tetragonal SrZn2As2 (strontium zinc arsenide) (space group I4/mmm, #139), (101) facet, film thickness 11.5 Å / r2SCAN / CBM depth below vacuum 3.66 eV
Tl2ReCl6 (space group Fm-3m), (111) surface, 11.2 Å film / BLYP (remark: not the ground state) / CBM depth below vacuum 4.43 eV
trigonal FeC6Sn2N6 (space group P-3, #147), 2D sheet, 2 monolayers / HSE06+D3 (remark: doubtful: the cell isn't fully relaxed) / CBM depth below vacuum 1.41 eV
SnZnS2 (tin zinc sulfide), In_Zn in a sheet, 1 out of 8 / PBEsol (remark: doubtful) / CBM depth below vacuum 4.77 eV
monoclinic YInI6 (yttrium indium iodide) (space group C2, #5), 2D sheet, number of layers: 1 / rVV10 / CBM depth below vacuum 4.94 eV
β-sodium azide, (10-10) facet, film thickness 7.4 Å / rev-vdW-DF2 / CBM depth below vacuum 3.14 eV
monoclinic YMoN3 (yttrium molybdenum nitride) (space group P21/m, #11), (110) facet, film thickness 8.9 Å / mBEEF / CBM depth below vacuum 3.99 eV
trigonal YCuSe2 (yttrium copper selenide) (space group P3m1, #156), (11-20) facet, film thickness 4.0 Å / AM05 / CBM depth below vacuum 3.08 eV